boron- and lanthanum-codoped wurtzite AlN, with 4.17% and 4.17% of cation sites occupied, respectively (0 GPa, Al44B2La2N48 quasirandom supercell, single configuration) was studied in r²SCAN+rVV10 (remark: the same calculation in HSE06 missed its lab check), where its theoretical bandgap (counting any defect levels) equals 3.9 eV.
Within ωB97M-V without VV10//ωB97X-D3(BJ), gaseous Si(NMe2)(OEt) (name: (dimethylamido)(ethoxo)silicon) (remark: not checked against measurements) is found to have an electronic contribution to the mean static polarizability of 14.4 Å³.
The etch step *In + *OH + HBr(g) → *In-Br + H2O(g) (HBr turning OH into H2O, with its Br going to In; once the site has reacted with 1 HBr) on bare amorphous InGaZnO4 surface (1.16 nm^2 surface supercell) was studied in rev-vdW-DF2//r²SCAN+rVV10 (remark: not checked against measurements; one patch of a glass that a learned potential made; the reference surface relaxed to a lower form), where its reactant adsorption energy before reaction (negative means binding) equals -0.61 eV.
Within r²SCAN+rVV10 on rescaled rev-vdW-DF2 geometries, Si-terminated Mo3Si(110) with one Mo atom 4.1 Å below the surface replaced by As (remark: the same calculation in rev-vdW-DF2 missed its lab check on pure metals) is found to have a ΔE_sub (As from AsH3(g) − 3/2 H2(g), Mo to Mo(s)) of 1.32 eV.
the Ir(CH2CHCH2) + O → Ir(CH2CHCH) + OH reaction with all species adsorbed on Ir(211) was studied in rev-vdW-DF2 (remark: this method missed its lab check), where its activation energy E_a (reference: reactants adsorbed separately) equals 1.40 eV.
the OH⁺ + F + 2e⁻ channel in electron ionization of gaseous HOF was studied in B2GP-PLYP-D3(BJ)//ωB97X-D3(BJ) (remark: not checked against measurements), where its 0 K thermochemical threshold energy equals 14.78 eV.
Si on Al's site in GaAl7N8 (Cm) (an ordered alloy, on the 4b site with 4 N neighbours at a mean 1.89 Å, with the pure elements as reservoirs) was studied in rev-vdW-DF2 with HSE06 band edges (remark: not checked against measurements), where its ΔH_f (E_F = E_VBM + E_g/2) equals 0.56 eV and its most stable charge state with the Fermi level at midgap equals 1 e.
InGaZnO4 (R3m) with Sn on 6.25% of the Zn sites (7.7×10²⁰ cm⁻³) (crystal with Ga and Zn in separate layers, periodic array of neutral dopants, at the undoped r2SCAN lattice, no spin-orbit coupling) was studied in LAK on r²SCAN geometries (remark: not checked against measurements; its carriers just fill a band of the ordered array, and might be free in a random alloy), where its theoretical bandgap shift upon doping, measured between the host-like band edges equals -0.091 eV.